Task: estimate the ωB97X-D3(BJ) result for gaseous Rh(SiHCl2)Cl2 (remark: a ground state's spin is unsure).
Answer: dipole moment μ 2.33 D

Task: estimate the ωB97X-D3(BJ) result for gaseous RhH(EtCp)(CH3).
Answer: dipole moment μ 2.33 D

Q: What does ωB97X-D3(BJ) give for gaseous GeCl2F2?
A: The dipole moment μ is 1.20 D.

Q: What does ωB97M-V without VV10//ωB97X-D3(BJ) give for gaseous Mo(C2Me2)(CO)5 (name: (2-butyne)pentacarbonylmolybdenum)?
A: The μ is 4.30 D.

Task: estimate the rev-vdW-DF2 result for gaseous GaC12H31O2Si2, the monomer of Ga2(C6H15OSi)4H2 (C6H15OSi has SMILES CC(C)(C)[Si](C)(C)[O-]) (from the crystal with space group Pbcn, 4 formula units per primitive cell, hypothetical packing copied from the Al analogue).
Answer: dipole moment μ 1.15 D

Q: What does ωB97M-V without VV10//ωB97X-D3(BJ) give for gaseous Nb(iPr)F4 (name: tetrafluoro(isopropyl)niobium)?
A: The μ is 2.50 D.

Q: What does ωB97X-D3(BJ) give for gaseous CuH(CH3O)(hfac) (hfac: hexafluoroacetylacetonate) (remark: a species has a lower, rearranged form)?
A: The dipole moment μ is 1.86 D.

Task: estimate the ωB97X-D3(BJ) result for gaseous PtH(CH2CHCH2)2(SiCl3).
Answer: dipole moment μ 5.26 D

Task: estimate the ωB97M-V without VV10//ωB97X-D3(BJ) result for gaseous TeCl(NiPr2) (name: chloro(diisopropylamido)tellurium).
Answer: μ 3.04 D

Q: What does ωB97M-V without VV10//ωB97X-D3(BJ) give for gaseous Mg(tBu)2 (name: bis(tert-butyl)magnesium)?
A: The μ is 0.01 D.

Q: What does ωB97X-D3(BJ) give for gaseous Al(CH3CH2O)(C2H5)2?
A: The dipole moment μ is 1.07 D.

Q: What does ωB97M-V without VV10//ωB97X-D3(BJ) give for gaseous Cr(CO)4(CNMe) (name: tetracarbonyl(methyl isocyanide)chromium)?
A: The μ is 7.02 D.

Task: estimate the ωB97X-D3(BJ) result for gaseous Zr(CH3O)2Cl2.
Answer: dipole moment μ 4.43 D

Q: What does ωB97X-D3(BJ) give for gaseous MoCp2F2?
A: The dipole moment μ is 5.43 D.

Task: estimate the ωB97M-V/SMD//B3LYP-D4 with no outer waters result for [Ba(NH₃)(H₂O)₈]²⁺ in aqueous solution (capped square antiprismatic, singlet).
Answer: total dipole moment (COM origin) 7.05 D

Q: What does ωB97X-D3(BJ) give for gaseous CrO2(CH3CH(CH3)O)Cl?
A: The dipole moment μ is 3.92 D.

Q: What does ωB97M-V without VV10//ωB97X-D3(BJ) give for gaseous Ru(CO)(tBu-dad) (name: carbonyl(1,4-di-tert-butyl-1,4-diazabutadiene)ruthenium) (remark: a ground state's spin is unsure)?
A: The μ is 2.36 D.

Q: What does ωB97X-D3(BJ) give for gaseous Ru(SiHCl2)F4 (remark: a species has a lower, rearranged form)?
A: The dipole moment μ is 2.52 D.

Task: estimate the ωB97X-D3(BJ) result for gaseous MoH(SiH3)(CO)3 (remark: a species has a lower, rearranged form).
Answer: dipole moment μ 2.01 D

Task: estimate the ωB97X-D3(BJ) result for gaseous W(GeH3O)(OH)Cl2.
Answer: dipole moment μ 3.12 D

Q: What does ωB97X-D3(BJ) give for gaseous IrCl(PF3)4?
A: The dipole moment μ is 3.21 D.

Q: What does ωB97X-D3(BJ) give for gaseous In(CH3)I2?
A: The dipole moment μ is 2.74 D.

Task: estimate the rev-vdW-DF2 result for gaseous C6H17BClN (SMILES CC[N+]([BH2-]Cl)(CC)CC) (from the P21 crystal, 2 f.u. per primitive cell).
Answer: dipole moment μ 6.20 D, lowest normal-mode frequency (harmonic) 34 cm⁻¹, average B–Cl bond length 1.874 Å and average B–N bond length 1.641 Å

Q: What does rev-vdW-DF2 give for gaseous HgI2 (derived from the crystal (space group P42/nmc, 8 formula units per primitive cell))?
A: The dipole moment μ is 0.00 D and the lowest normal-mode frequency (harmonic) is 49 cm⁻¹.